Computed values

Calculations on trigonal ZnHgSSe in P3m1, No. 156 (-4.5% (101̄0) biaxial strain, out-of-plane dimension fixed) with TASK yield a directional harmonic mean hole mass ⟨1/m_h*⟩⁻¹ of 0.381 mₑ.

With OFR2, we obtain for trigonal W₂Ru₇Co in P3m1, No. 156 a magnetic moment per atom of 0.07 μB/atom.

With r2SCAN+D3(BJ), we obtain for monoclinic C₅H₇N₃O₃ in P2₁/c, No. 14 (at 4 GPa) a cell length a of 3.577 Å, a unit-cell parameter c of 10.62 Å, a ρ of 1.876 g/cc, an avg. NN distance r_NN of 1.175 Å, a smallest first-neighbour distance of hydrogen of 1.079 Å and a first-shell H bond distance (max.) of 1.086 Å.

Calculations on trigonal AlB₂N₂P in P3m1, No. 156 with r2SCAN yield a formation energy per atom of -0.73 eV per atom.

With PBEsol, we obtain for monoclinic Al₅Ga₃N₆Sb₂ in Cm, No. 8 a volume of 14.2 A^3/atom.

With MACE-MPA-0 (machine-learned potential), we obtain for monoclinic lead scandium niobate in C2/m, No. 12 a formation energy per atom of -2.41 eV per atom.

With r2SCAN+SOC, we obtain for triclinic Sc₂HfZr₂Co₂ in P1, No. 1 a DOS near E_F (about ±0.4 eV) of 1.070 states/eV per atom.

With r2SCAN, we obtain for tetragonal BaMgCu in P4/nmm, No. 129 ((001) in-plane biaxial strain of +2%) (remark: doubtful) an E(ε) − E(0) of 2.228 meV per atom.

With PBEsol, we obtain for rhombohedral NaLu₂NbO₆ in R3, No. 146 (R3 ordered phase, 75% dissimilar pairs) a total energy minus that of the R3 configuration in which 100% of pairs are unlike of -16.36 meV per atom.

Calculations on trigonal GaAs₅Se₆Te₃ in P3m1, No. 156 with r2SCAN yield a computed smallest direct gap of 0.585 eV.

With SCAN+rVV10, we obtain for orthorhombic Co₅Ni₃ in Cmmm, No. 65 (remark: doubtful: the run may have ended in a false, metastable or unconverged electronic or spin state) a DOS near E_F (about ±0.2 eV) of 0.799 states/eV per atom, a spin polarization near E_F of -67.22 % and a maximum local spin moment of 1.969 Bohr magnetons.

With PET-OMAD-S (machine-learned potential), we obtain for monoclinic Li₂Sn₃GeTe₆ in C2/m, No. 12 a volume of 26.8 A^3/atom.

Calculations on WRhCoCu in F-43m (on the lattice of NbRhCoCu) with r2SCAN yield a magnetic moment per atom of 0.30 μB/atom.

With PBEsol, we obtain for rhombohedral ZnAlNSe in R3m, No. 160 an elastic stiffness c44 of 35.77 GPa, a Poisson's ratio (Voigt–Reuss–Hill average) of 0.304, an aggregate compressional wave velocity V_P of 5.942 km/s, a speed of sound (shear waves, polycrystal) of 3.153 km/s and a Debye temperature from elastic constants of 421.2 K.

Calculations on orthorhombic ScInTe₃ in Cmc2₁, No. 36 with HSE06+D3 yield a computed band gap E_g of 1.23 eV.

With LDA, we obtain for Hf3Ti2Se9Te in P3m1 (at 4.5 GPa) a computed band gap E_g of 0.00 eV.

With EAM (force field), we obtain for Co5Ag3 in Pmm2 a bulk modulus of 153 GPa.

With LAK, we obtain for tetragonal TiAg₃ in P4/nmm, No. 129 a DOS near E_F (about ±0.2 eV) of 0.315 states/eV per atom.

Calculations on a two-dimensional (2D) nanosheet of Pt₃S₂Te₂Se₂ (biaxially strained in plane by +2%) with optB86b-vdW yield an ionization potential (IP) of 5.46 eV.

Calculations on 1T-VS2 in P-3m1 (-1.5% biaxial strain in the (10-10) plane) with r2SCAN+D3(BJ) yield a volume of 16.4 A^3/atom.

With r2SCAN, we obtain for rhombohedral CsRb₃Gd₄S₈ in R3̄m, No. 166 a volume of 28.6 A^3/atom.

With B3LYP, we obtain for trigonal RbMgCrCl₆ in P312, No. 149 (collinear AFM, moments changing sign from one (101̄0) plane to the next) a computed band gap E_g of 4.51 eV.

With HSE06, we obtain for orthorhombic AlGaS₂Te in Imm2, No. 44 a ρ of 3.691 g/cc and an avg. NN distance r_NN of 2.344 Å.

With PBEsol, we obtain for Gd2CoAl4Pb2 in I4/mmm a DOS near E_F (about ±0.2 eV) of 0.376 states/eV per atom, a spin polarization near E_F of -35.16 % and a maximum local spin moment of 6.782 Bohr magnetons.

Calculations on rhombohedral LiAl₂NbO₆ in R3, No. 146 with MACE-MPA-0 (machine-learned potential) yield a formation energy per atom of -2.82 eV per atom.

With PET-MAD-S 1.6 (machine-learned potential), we obtain for TaV4W5 in P4/mmm a formation energy per atom of -0.11 eV per atom.

With LDA, we obtain for SrRh2O6 in P-31m (remark: doubtful) a volume of 12.9 A^3/atom.

With PBEsol, we obtain for orthorhombic WMoIr₂Co₄ in Amm2, No. 38 ((001) in-plane biaxial strain of +0.5%) a cell length a of 4.162 Å, a cell length b of 5.289 Å, a unit-cell parameter c of 9.028 Å, a ρ of 15.04 g/cc, an avg. NN distance r_NN of 2.544 Å and a smallest first-neighbour distance of iridium of 2.554 Å.

Calculations on triclinic C₇H₇ClN₂O in P1̄, No. 2 with r2SCAN+D3(BJ) (remark: doubtful) yield an electron effective mass of 2.40 mₑ.

With r2SCAN+rVV10, we obtain for rhombohedral SrAsH in R3m, No. 160 ((0001) in-plane biaxial strain of -1.5%) a strong-absorption edge at α = 10 × 10⁴ cm⁻¹ of 2.107 eV, a reflectivity R(λ = 589 nm) of 28.55 %, a real refractive index (589 nm) of 3.221, an optical extinction coefficient at a wavelength of 589 nm of 0.466, a real refractive index (193 nm) of 2.079 and an optical extinction coefficient at a wavelength of 193 nm of 1.918.

With LDA, we obtain for cubic Ti₆IrPd in Pm3̄, No. 200 a DOS near E_F (about ±0.2 eV) of 1.445 states/eV per atom.

Calculations on PbHgSeTe in P4mm (on the lattice of PbSnSeTe) with r2SCAN yield a DOS near E_F (about ±0.2 eV) of 0.550 states/eV per atom.